DFT results

When Ag substituting for Mg (6-fold site) in Mg3Sb2 in P-3m1 (under -1.5% of biaxial strain in the (0001) plane, 1 in 27) is calculated with AM05, the theoretical occupied-unoccupied gap is 0.000 eV.
We ran r2SCAN+D3(BJ)-ATM on a (110) film of InAs (about 13 Å thick, with P for the outermost As) and found that its conduction band minimum below the vacuum level is 4.44 eV.
We ran LDA on silicon(IV) oxide(010) in Cc, monoclinic (13.1 Å thick film) and found that its conduction band minimum below the vacuum level is 5.32 eV. As measured, SiO2 (amorphous) has an electron affinity of 0.9 eV (298 K).
When the (010) surface of HfSnS4 in Pc (6.3 Å film) is calculated with PBEsol, the surface formation energy is 0.47 J m-2.
We ran MACE-MPA-0 (machine-learned potential) on Re_Mo^{0} (site 1 of 3) in Mo3ReS7Te in P3m1, trigonal (36-atom cell, chemical potentials of the pure elements) (remark: doubtful: it includes the strain energy of another functional's geometry) and found that its formation enthalpy is 1.23 eV.
We ran MS2 on KLaTi2O6 in I-42m, tetragonal (remark: doubtful) and found that its hole effective mass mh* harmonically averaged over directions is 1.245 m0.
When Y2Ge2Te5 in P-3m1, trigonal is calculated with HSE06@PBE, the theoretical maximum bandgap in the neighbourhood of the Fermi energy is 1.410 eV and the theoretical occupied-unoccupied gap is 1.410 eV.
We ran r2SCAN+D4 on a sheet of BiSbTe3 in R-3m (3 layers) (remark: doubtful) and found that its IP is 4.97 eV.